First-principles data

SrY2Mg3 in No. 123 / r²SCAN / interband ε2 (0.5 eV): 68 / interband ε2 (0.75 eV): 32 / interband ε2 (1 eV): 20 / interband ε2 (1.25 eV): 19 / interband ε2 (1.5 eV): 17 / interband ε2 (2 eV): 13